Simulation summary

RhCrZnO4 (space group #74) was studied in r2SCAN+U, where its electron mass (along a) equals 0.64 m_e, its electron mass (along c) equals 0.66 m_e and its electron mass (along b) equals 0.82 m_e.

Ag6(TeO6)(O2) (space group R-3) was studied in r2SCAN, where its bulk over shear modulus equals 4.21, its longitudinal sound speed equals 2.90 km/s, its transverse sound speed equals 1.23 km/s, its mean sound speed equals 1.39 km/s, its Debye temperature equals 173 K and its minimum lattice thermal conductivity equals 0.52 W/(m K).

Within r2SCAN+rVV10, Bi2MgCaSr (space group #36) is found to have a nearest neighbours (Mg–Bi) of 2.88 Å, a nearest neighbours (Ca–Bi) of 3.22 Å and a nearest neighbours (Sr–Bi) of 3.39 Å.

MgLa6Te8 (space group #225) was studied in r2SCAN+rVV10, where its states at the Fermi level equals 0.34 per eV per atom.

SnAu4Sb3 (space group #221) was studied in r2SCAN, where its unscreened plasma energy of free electrons equals 9.14 eV, its lowest plasmon equals 9.79 eV, its plasmonic quality −ε1/ε2 at 633 nm equals 1.1, its sunlight absorbed by an opaque piece equals 16 %, its daylight through a 10 nm film equals 14 % and its mean interband ε2 from 800 to 2500 nm equals 35.

Within r2SCAN, AlB2-type Ni2Th (remark: elastically unstable) is found to have a density of 10.7 g/cm³.

Within r2SCAN, SnCo3N (space group #227) is found to have a states at Fermi level with spin-orbit coupling of 0.38 per eV per atom.

Within HSE06, (NH4)2Mn(SO4)F3 (space group P21/c) is found to have a sizes of the largest moments within atomic spheres (Mn) of 3.24 μB.

Within r2SCAN+rVV10, TaCaKS4 (space group #11) is found to have a mean electron effective mass of 1.30 electron masses.

Within r2SCAN, Zn2PtMgLa (space group #44) is found to have a width of hyperbolic range of 0.00 eV and a mean interband ε2 from 800 to 2500 nm of 43.

Ga7PtSr2 (space group #115) was studied in r2SCAN, where its formation energy equals -0.6 eV per atom.

Within r2SCAN, Sn3Zn2Ca2 (space group #63) is found to have a volume of 25 Å³ per atom.

Within r2SCAN+rVV10, super-Cmcm InSb is found to have a states at the Fermi level per eV per atom of its element (In 5s) of 0.13, a states at the Fermi level per eV per atom of its element (In 5p) of 0.17, a states at the Fermi level per eV per atom of its element (Sb 5s) of 0.029 and a states at the Fermi level per eV per atom of its element (Sb 5p) of 0.30.

Within r2SCAN+rVV10, Nb4OTe9I4 (space group #15) is found to have an electrons per atom (filled shells, Nb 4d) of 3.9, a band centre from the valence band top (filled shells, Nb 4d) of -2.83 eV, an electrons per atom (filled shells, O 2p) of 4.7, a band centre from the valence band top (filled shells, O 2p) of -7.70 eV, an electrons per atom (filled shells, Te 5s) of 1.8 and a band centre from the valence band top (filled shells, Te 5s) of -11.44 eV.

ordered Ba0.75Sr0.25CoO3 (space group #25) was studied in r2SCAN+U, where its electron mass (along a) equals 7.0 m_e.

Within r2SCAN, Ag2EuSrS2F2 (space group #99) is found to have a volume of 19 Å³ per atom.

Within r2SCAN, VSrF7 (space group #11) is found to have a shear modulus of 29.1 GPa, a Young's modulus of 74.6 GPa, a Poisson ratio of 0.28, a density of 4.09 g/cm³, a hydrostatic bulk modulus of 56.1 GPa and a universal anisotropy index of 0.44.

Sr3Ag3Au2 (space group Cmcm) was studied in r2SCAN, where its volume equals 27 Å³ per atom.

Within r2SCAN, AlAg2Y (space group #225) is found to have a mean Bader charge (Y) of 1.65 e, a mean Bader charge (Ag) of -1.00 e and a mean Bader charge (Al) of 0.35 e.

TcBr2 (space group #12) was studied in r2SCAN+rVV10, where its mean Bader basin volume (Tc) equals 17.0 Å³ and its mean Bader basin volume (Br) equals 31.9 Å³.

Within HSE06, HfGa2Cl6 (space group #162) is found to have a calculated least direct gap of 3.82 eV, a calculated band gap with spin-orbit coupling of 3.75 eV and a calculated least direct gap with spin-orbit coupling of 3.75 eV.

Sr6SbSe4 (space group #63) was studied in r2SCAN+rVV10, where its electrons outside the atoms per formula unit equals 0.32.

Within r2SCAN, half-Heusler IrNbGe (space group #216) is found to have an electron density of states mass of 0.60 m_e, an effective density of conduction states at 300 K of 1.2e+19 per cm³, a distance to the next conduction band of 1.18 eV, a hole mass of 0.71 m_e, a hole density of states mass of 3.0 m_e and an effective density of valence states at 300 K of 1.3e+20 per cm³.

Zn2Sc6CN (space group #225) was studied in r2SCAN, where its field gradient Vzz (Sc) equals -8.84 ×10²¹ V/m², its field gradient's asymmetry (Sc) equals 0.00, its quadrupole coupling size (Sc) equals 47.0 MHz, its highest NQR line (Sc) equals 10.1 MHz, its field gradient Vzz (Zn) equals 0.00 ×10²¹ V/m² and its field gradient Vzz (C) equals 0.00 ×10²¹ V/m².

NpNaO3 (space group #9) was studied in HSE06, where its calculated band gap equals 2.9 eV.

Within r2SCAN+rVV10, Y2SrSe4 (space group #63) is found to have a nearest neighbours (Y–Se) of 2.77 Å and a nearest neighbours (Sr–Se) of 3.02 Å.

Within r2SCAN, Al8CoSc2 (space group #123) is found to have a formation energy of -0.5 eV per atom.

Within r2SCAN+U shifted to the HSE06 gap, Ca(VO)2(PO4)2·4H2O (space group #1) is found to have a refractive index at long wavelengths of 1.71, an electronic permittivity of 2.91, a refractive index at 589 nm of 1.73, a birefringence at long wavelengths of 0.137, a birefringence at 589 nm of 0.144 and a Abbe number of 48.

Within r2SCAN, Ga2MgLa (space group #62) is found to have a resistivity times mean free path along worst axis of 40.5 ×10⁻¹⁶ Ω m².

Al2FeO4 (space group #141) was studied in r2SCAN+U shifted to the HSE06 gap, where its refractive index at 589 nm (across c) equals 1.81 and its refractive index at 589 nm (along c) equals 1.79. As measured, Al2FeO4 (hercynite, Fd-3m) has a refractive index of 1.835 (at 589 nm) and a refractive index of 1.8 (at 589 nm, approximate value).

CaSc4S6 (space group Cmcm) was studied in HSE06, where its calculated band gap equals 0.0 eV.

Within r2SCAN+rVV10, Eu2KI5 (space group #14) is found to have an electron mass (along b) of 1.4 m_e, an electron mass (at 12° from the normal to the bc plane) of 1.6 m_e and an electron mass (at 12° from c) of 2.0 m_e.